Calculated properties

With PBEsol, we obtain for lithium indium oxide (No. 166) (-1.5% [0001] uniaxial strain) a mean transverse strain of 0.208 %. With PET-OMAD-S+D3(BJ) (machine-learned potential), we obtain for ZrSi3O8 (No. 115) (biaxial ε_∥ = -3%, (001) plane) a volume of 19 Å³ per atom.